First-principles data

lanthanum aluminum gallium oxide (La2AlGaO6) (R-3, no. 148) / MACE-MPA-0+D3(BJ) (machine-learned potential) (remark: doubtful: the cell is unstable against strain in DFT) / shear modulus (Hill average): 93.43 GPa / Young's modulus (Hill average): 240.4 GPa / Poisson's ratio (Hill average): 0.287 / longitudinal speed of sound in a polycrystal: 6.756 km/s / transverse speed of sound in a polycrystal: 3.694 km/s / elastic Debye temperature: 544.7 K